First-principles data

With r2SCAN, we obtain for LiPaNS (R-3m, rhombohedral) an electron effective mass in the ab plane of 3.0 m_e and an electron effective mass along c of 23 m_e.
Calculations on YSc(AsO4)2 (I-4m2, tetragonal) with r2SCAN yield an electron effective mass in the ab plane of 0.59 m_e and an electron effective mass along c of 0.65 m_e.
Calculations on C28H32NiP2S2 (P-1, triclinic) with r²SCAN+rVV10 yield a m_e* (10° from [01−1]) of 8.4 m_e, a m_e* (8° from [011]) of 12 m_e and an effective electron mass at 10° to the a* axis of 27 m_e.
Calculations on Cs3LaSm2Te6 (C2/m, monoclinic) with r²SCAN+rVV10 yield a b-axis electron effective mass of 0.45 m_e, an electron effective mass along the a axis of 0.45 m_e and an electron effective mass perpendicular to the ab plane of 0.63 m_e.